Simulation summary

According to HSE06-D3(BJ)//r2SCAN+rVV10, the etch step SF6(g) → 4 F (each on 1 Si) + SF2 (on 1 C) (SF6 breaking its S-F bond) on adsorbate-free 4H-SiC(112̄0) (1.07 nm² cell) (remark: not checked against measurements; its electronic state is in doubt) has a reaction energy from the separated reactants to the product of -9.87 eV.
At the RPBE//r2SCAN+rVV10 level, the reaction O-H* + O-SiH3* → (O)2SiH2* + H2 (later ligand exchange; following O-H* + SiH3(NiPr2) → O-SiH3* + HNiPr2; the grafted Si is bonded to two O of the surface) on hydroxylated m-HfO₂(1̄11) with 2.3 terminal and 2.3 bridging OH per nm² (1.31 nm² cell) (remark: not checked against measurements) shows a reaction energy ΔE with the products at infinite separation of -0.68 eV, a reaction energy to the separated products, at the best site found of -0.89 eV and a ΔE to the adsorbed products (before desorption) of -0.16 eV.
At the r2SCAN on r2SCAN+rVV10 geometries level, the reaction Si-H + HBr → Si-Br + H2 of one molecule with one Si-H bond in amorphous hydrogenated silicon carbide (a-SiC:H) containing 42 at.% hydrogen (Si₄₀C₄₄H₆₀ model) (at one 1.49 Å bond picked as typical, with the attacked Si bonded to 2 H and 2 C, and the leaving H to 1 Si) (remark: the same calculation in r2SCAN+rVV10 missed its lab check on reaction energies; the glass is a bond-switching model) shows a reaction energy ΔE (from the isolated molecule and bare glass, byproduct released as gas, negative if favorable) of 0.18 eV.
According to rev-vdW-DF2, the reaction SiHN(C(CH3)(NCH(CH3)2))(CH(CH3)2)* → SiN(C(CH3)(NCH(CH3)2))(CH(CH3)2)* + H* on Ni/Si-terminated NiSi(010) (axes b < a < c) (remark: not checked against measurements; the surface itself rearranges) has a reaction energy at infinite separation of the adsorbed species of -0.54 eV.
According to rev-vdW-DF2, the reaction AlH2I* → AlH2* + I* on Al-terminated NiAl(100) (remark: this method puts whole depositions too far uphill) has a reaction energy at infinite separation of the adsorbed species of -0.30 eV.
According to r2SCAN on r2SCAN+rVV10 geometries, the reaction Si-H + HCl → Si-Cl + H2 of one molecule with one Si-H bond in hydrogenated amorphous silicon carbonitride (SiCN:H) with 21% H (modelled as Si46N32C26H28) (at one 1.49 Å bond picked for a low transition state and for a low product, with the attacked Si bonded to 1 H, 2 N and 1 C, and the leaving H to 1 Si) (remark: the same calculation in r2SCAN+rVV10 missed its lab check on reaction energies; the glass is a bond-switching model; this glass's gap and easiest reactions may be those of defects) has a reaction energy ΔE (from the isolated molecule and bare glass, byproduct released as gas, negative if favorable) of -1.00 eV.
According to optB88-vdW//rev-vdW-DF2, the reaction Al(dmap)I* → Al(dmap)* + I* on Al/Cu-terminated θ-CuAl2(101) (dmap: 1-dimethylamino-2-propoxide) (remark: this method puts whole depositions too far uphill) has a reaction energy at infinite separation of the adsorbed species of 0.09 eV.
According to RPBE//rev-vdW-DF2, the elementary step BH₃* → BH₂* + H* on F-covered Rh(111) with 11.9 preadsorbed F atoms per nm² (1.01 nm² cell) (remark: not checked against measurements) has a reaction energy at infinite separation of the adsorbed species of 0.26 eV.